DFT results

We ran DFT (PBEsol) on TiTaGe in Pmmn and found that its bulk modulus is 161 GPa.

When MgHfAu2Si2 in P-6m2 is calculated with DFT (PBEsol), the bulk modulus is 128 GPa.

When Hg₃S₂Te in P3m1 is calculated with DFT (PBEsol), the bulk modulus is 51 GPa.

We ran MACE-MPA-0 (machine-learned potential) on Ta₅Fe in Cmmm and found that its bulk modulus is 219 GPa.

We ran HSE06 hybrid DFT on Hf₂Mn₃Ir in R-3m (remark: not the ground state) and found that its bulk modulus is 133 GPa.

When Sc₃GeTe₂ in Immm is calculated with PET-OMAD-S (machine-learned potential), the bulk modulus is 69 GPa.

When TaRh₂Al in P4/mmm is calculated with DFT (PBEsol), the bulk modulus is 238 GPa.

We ran SevenNet-l3i5 (machine-learned potential) on Nb₂CuSn in P4/mmm and found that its bulk modulus is 143 GPa.

We ran MACE-MPA-0 (machine-learned potential) on LiLuSTe in P3m1 and found that its bulk modulus is 40 GPa.

We ran PET-OMAD-S (machine-learned potential) on BeZn2STe2 in P63mc and found that its bulk modulus is 58 GPa.

When IrPtSi in F-43m is calculated with r2SCAN meta-GGA, the bulk modulus is 260 GPa.

When La2PtMgN in P4/mmm is calculated with DFT (PBEsol), the bulk modulus is 92 GPa.